{"formula": "MgS", "sg": "Pm-3n", "xc": "DFT-PBE", "crystallographic density Dx [g/cm³]": 1.65, "E_compound − E_competing phases [meV/atom]": 81, "cohesive energy per atom [eV per atom]": 3.64, "measured": "MgS (Fm-3m): cohesive energy 4 eV per atom (from formation heats); MgS (cubic, Fm-3m): density 2.68 g/cm³ (theoretical density)"}